At the PBEsol level, a sheet of AuGaSSe (on the lattice of InGaSSe) (remark: doubtful) shows an electron work function of 5.1 eV.
According to HSEsol, a sheet of Br2CoS2V (biaxial strain ε_∥ = +0.75%) (remark: doubtful) has an electron work function of 5.3 eV.
At the PBEsol level, a sheet of FeBrCl shows an electron work function of 5.2 eV.
According to r2SCAN, a sheet of ReS4W (uniaxially strained in-plane by +1%, normal to a shortest lattice vector) has an electron work function of 4.5 eV.
At the PBEsol level, a sheet of SSe7Sn2Ti2 (fixed Zr2Sn2SSe7 cell) shows an electron work function of 5.9 eV.
According to revPBE, a sheet of ZrVAs2Cl2 (remark: doubtful) has an electron work function of 4.8 eV.
At the TPSS level, a sheet of carbon shows an electron work function of 4.1 eV.
According to LDA, a sheet of S4Sc2Zn (remark: doubtful) has an electron work function of 7.0 eV.
At the revPBE level, a sheet of niobium(IV) telluride shows an electron work function of 4.4 eV.
According to PBEsol, a sheet of Ga2GeTe4 has an electron work function of 4.9 eV.
At the PBEsol level, a sheet of titanium(III) bromide (uniaxial Δa/a_0 = -0.75%, with a the shortest lattice vector) shows an electron work function of 4.9 eV.
According to rev-vdW-DF2, a sheet of GeSb2Se4 (+4.8% biaxial strain in its plane) (remark: doubtful) has an electron work function of 6.1 eV.
At the PBE+SOC level, a sheet of ZrWSe4 shows an electron work function of 4.9 eV.
According to PBEsol, a sheet of MoReTe4 has an electron work function of 4.4 eV.
At the PBE+rVV10L level, a sheet of molybdenum(IV) selenide shows an electron work function of 5.0 eV.
According to PBE, a sheet of iron thiogallate (biaxial strain ε_∥ = +2.25%) has an electron work function of 4.3 eV.
At the MS2 level, a sheet of MoSe4Ta (biaxial strain ε_∥ = +2.4%) shows an electron work function of 5.6 eV.
According to LDA, a sheet of CrSe8Ta3 has an electron work function of 5.0 eV.
At the PBE level, a sheet of HfSe6Ti2 shows an electron work function of 5.2 eV.
According to RPBE, a sheet of SSeW (remark: doubtful) has an electron work function of 4.8 eV.
At the LDA level, a sheet of tungsten(IV) sulfide shows an electron work function of 5.8 eV.
According to PBEsol, a sheet of Pt2S4SeSn2Te3 (uniaxial Δa/a_0 = +1.5%, with a the shortest lattice vector) (remark: doubtful) has an electron work function of 4.7 eV.
According to PBEsol, a sheet of NbMoSe2Te2 (+1.5% biaxial strain in its plane) (remark: doubtful) has an electron work function of 5.0 eV.
At the PBEsol level, a sheet of vanadium(IV) sulfide (fixed NbS2 cell) shows an electron work function of 6.1 eV.